Crystal & System & Method & Remark & Result \\
\hline
amorphous ZrF$_4$ (a-ZrF$_4$) & ligand transfer F* + Hhfac → hfac* + HF, which hands hfac to a top Zr atom (originally bonded to 6 F), 1.39 nm² surface cell & r2SCAN+rVV10 & not checked against measurements; one site of one small amorphous model; other bonds change too & ΔE (separated reactants → separated products) -0.01 eV; desorption energy of the gaseous reaction product 0.72 eV \\
the reaction CF3* → CF2* + F* on Pt(111) & - & rev-vdW-DF2 & not checked against measurements & energy of reaction with all species adsorbed separately 0.65 eV \\
reaction CH$_2$* → CH* + H* on Al-terminated D023-ZrAl$_3$(110) & - & RPBE//rev-vdW-DF2 & not checked against measurements & energy of reaction with all species adsorbed separately 0.58 eV \\
surface reaction CH$_2$CHCH* + O* ⟶ CHCHCH* + OH* on the Rh(100) slab & - & optB88-vdW//rev-vdW-DF2 & not checked against measurements & energy of reaction with all species adsorbed separately -0.29 eV \\
Ti(0001) at a terrace loading of 3.4 I/nm² & etch step *TiI + *I → TiI2(g) (the Ti is an adatom, and takes I from the terrace), 1.19 nm² surface cell & r2SCAN+rVV10 & not checked against measurements; r2SCAN+rVV10's magnetism here may be an artefact; the product is barely a minimum & ΔE$_{rxn}$ (to adsorbed products) 0.03 eV \\
dissociation of adsorbed SiH$_4$ into adsorbed SiH$_3$ and H on F-covered, Si-terminated tetragonal MoSi$_2$(112) (9.7 F nm⁻²) & surface cell area 1.24 nm² & RPBE//rev-vdW-DF2 & not checked against measurements; the surface itself rearranges; may include a further rebuilding of the surface & energy of reaction with all species adsorbed separately 0.15 eV \\
pristine TaC(100) surface & etch step CCl4(g) → CCl3 (on 2 Ta) + Cl (on 1 Ta), where the CCl3 is held only through its Cl, with no bond from its C to the surface (CCl4 breaking its C-Cl bond), 1.29 nm² surface cell & RPBE//r2SCAN+rVV10 & not checked against measurements; a far lower form of the product probably exists & energy change from the separated reactants to the product -1.41 eV \\
clean Si(001)-(2×1) apart from the reaction site & reaction SnH2* → Sn* + H2(g) (elimination from an adsorbed fragment; the group's H leaves with one of its own H atoms) bridging the two atoms of one dimer (Si and Si), 2.36 nm² surface cell & rev-vdW-DF2//r2SCAN+rVV10 & not checked against measurements & reaction energy ΔE$_r$ to the isolated products -0.07 eV \\
amorphous SrTiO3 & reaction Sr-O + H2 → Sr-H + H-O of one molecule with one Sr-O bond, at one 2.48 Å bond picked as typical, with the attacked Sr bonded to 6 O, and the leaving O to 1 Ti and 3 Sr at angles of 99°, 110° and 149° to the bond & r2SCAN on r2SCAN+rVV10 geometries & the same calculation in r2SCAN+rVV10 missed its lab check on reaction energies; a learned potential made the glass; other bonds change too; the search is unsure in glasses with a metal; reducing the cations instead may be far more favourable; the attacked bond doesn't fully break & reaction energy relative to the gas-phase molecule and the pristine glass (negative = exothermic) 1.05 eV \\
decomposition of adsorbed Mo(cyclo[CCHCHCHCHCH]) to an adsorbed molybdenum atom and adsorbed cyclo[CCHCHCHCHCH] on the silicon-terminated (110) surface of Mo$_5$Si$_3$ & - & rev-vdW-DF2 & this method puts whole depositions too far uphill & energy of reaction with all species adsorbed separately 1.47 eV \\
hydroxyl-terminated hexagonal La$_2$O$_3$(0001) with a surface OH density of 10.0 nm⁻² & reaction O-H* + O-AlMe2* → (O)2AlMe* + CH4 (later ligand exchange; following O-H* + AlMe3 → O-AlMe2* + CH4; the grafted Al is bonded to one O and one OH of the surface), 1.20 nm² surface cell & rev-vdW-DF2//r2SCAN+rVV10 & not checked against measurements & best-site reaction energy, products separated -0.55 eV \\
the reaction cyclo[CCHCHCHCHCHCHCH]* → CHCHCHCHCHCCHCH* on Al/Cu-terminated η2-CuAl(001) (axes b < c < a) & - & r2SCAN+rVV10//rev-vdW-DF2 & not checked against measurements & energy of reaction with all species adsorbed separately 0.19 eV \\
LiF surface with (100) orientation & ligand transfer F* + HI → I* + HF, which hands I to a top Li atom (originally bonded to 5 F), 1.18 nm² surface cell & ωB97M-V//r2SCAN+rVV10 & not checked against measurements; the ligand ends on another atom & ΔE (separated reactants → separated products) 0.41 eV \\
bare Si0.5Ge0.5(100), with buckled dimers (p(2×2)) & etch step (*Ge)(*Si)(*SiI)GeI → (*Ge)(*Si)GeI2 + *Si (I moving from its neighbour; once the site has reacted with 1 I2), 1.22 nm² cell & RPBE//r2SCAN+rVV10 & not checked against measurements; one random arrangement of the alloy; other bonds change too; the product isn't quite the equation's & reaction energy 0.33 eV \\
Al(CH$_2$CHCH$_2$)(CH$_3$)$_2$(ads) → Al(CH$_2$CHCH$_2$)(CH$_3$)(ads) + CH$_3$(ads) on Ni$_2$Al$_3$(10$\bar{1}$1) with Al termination & - & r2SCAN+rVV10//rev-vdW-DF2 & this method puts whole depositions too far uphill & energy of reaction with all species adsorbed separately -0.35 eV \\
clean Cu(111) & reaction Co(C5H5)(CO)* → Co(C5H5)* + CO* (further dissociation; following CoCp(CO)2 → Co(C5H5)(CO)* + CO*; the grafted Co is bonded to three Cu of the surface), 0.88 nm² surface cell & rev-vdW-DF2//r2SCAN+rVV10 & not checked against measurements & reaction energy (negative = exothermic) 0.98 eV; reaction energy to the product, at the best site found 0.78 eV \\
CuCl(110) & ligand transfer Cl* + Ga(CH3)3 → CH3* + GaCl(CH3)2, which hands CH3 to a top Cu atom (originally bonded to 3 Cl), 1.60 nm² cell & ωB97M-V//r2SCAN+rVV10 & not checked against measurements; other bonds change too; the whole slab distorted, so it may not be the real surface & energy of the adsorbed product state with respect to the separated reactants -0.04 eV \\
Hf$_2$Si$_2$O$_5$N$_2$ in non-crystalline form & reaction Hf-O + H2 → Hf-H + H-O of one molecule with one Hf-O bond, single 2.21 Å bond picked for low TS energy, attacked Hf 6-fold coordinated by O, leaving O 3-fold coordinated by Hf with its other bonds at 99° and 137° to this one & r2SCAN on r2SCAN+rVV10 geometries & the same calculation in r2SCAN+rVV10 missed its lab check on reaction energies; a learned potential made the glass; other bonds change too; the search is unsure in glasses with a metal; the attacked bond doesn't fully break & reaction energy relative to the gas-phase molecule and the pristine glass (negative = exothermic) 0.33 eV \\
the reaction Ta(NH3)Cp(CO)4* → TaCp(CO)4* + NH3* on N-terminated ε-TaN(10-11) & - & optB88-vdW//rev-vdW-DF2 & this method puts whole depositions too far uphill & energy of reaction with all species adsorbed separately -1.19 eV \\
fluorinated α-Al2O3(0001), with 15.3 F per nm² & ligand transfer F* + SiCl4 → Cl* + SiFCl3, which hands Cl to a top Al atom (originally bonded to 3 O and 3 F; already with 2 Cl in place of as many F), 1.37 nm² cell & RPBE//r2SCAN+rVV10 & not checked against measurements; a state may be metastable & reaction energy ΔE = E(separated products) − E(separated reactants), lowest-energy surface structure found 1.13 eV \\
GeSe in non-crystalline form & reaction Ge-Ge + H2S → Ge-SH + H-Ge of one molecule with one Ge-Ge bond, d(Ge–Ge) = 2.6 Å for a single typical bond, attacked Ge: 3 Se, 1 Ge, leaving Ge: 2 Se, 1 Ge, at 94/103° to the bond & PBE0-D3(BJ) on r2SCAN+rVV10 geometries & the same calculation in r2SCAN+rVV10 missed its lab check on reaction energies; a learned potential made the glass; the attacked bond doesn't fully break & reaction energy relative to the gas-phase molecule and the pristine glass (negative = exothermic) 1.34 eV \\
BH$_3$* + F* → BH$_2$* + HF* over Mo(321) at an F precoverage of 10.8 per nm² & surface cell area 1.11 nm² & rev-vdW-DF2 & not checked against measurements; the layer rearranges into a higher form than its reference, and a lower one may exist & energy of reaction with all species adsorbed separately 0.70 eV \\
formation of SiH$_3$SiH$_2$* and H* from Si$_2$H$_6$* on the Co/Si-terminated CoSi(100) slab at an initial coverage of 13.7 Si* per nm² & surface cell area 1.17 nm² & optB88-vdW//rev-vdW-DF2 & not checked against measurements & energy of reaction with all species adsorbed separately -1.09 eV \\
clean Si(001)-(2×1) under +1.5% biaxial strain & reaction Sn (adatom) + Si (top layer) → Sn (top layer) + Si (adatom) (an adatom's exchange into the top layer), 2.44 nm² surface cell & rev-vdW-DF2//r2SCAN+rVV10 & not checked against measurements & reaction energy (negative = exothermic) 0.19 eV \\